DFT results

We ran HSE on Mn4FeNi3Ge4 (space group Imm2) (remark: doubtful: it includes the strain energy of another functional's geometry) and found that its energy of mixing from MnFeGe and MnNiGe in the P63/mmc structure is -9.284 meV/atom.